Ag3WO3F3 (R3) was studied in DFT-r2SCAN, where its stiffness matrix element C15 equals -2.9 GPa.

Al2GeTe (I-42d) was studied in r2SCAN+rVV10 and r2SCAN, where its stiffness matrix element C11 equals 86.3 GPa, its stiffness matrix element C12 equals 43.0 GPa, its stiffness matrix element C13 equals 42.3 GPa, its stiffness matrix element C33 equals 89.9 GPa, its stiffness matrix element C44 equals 41.5 GPa and its stiffness matrix element C66 equals 42.1 GPa.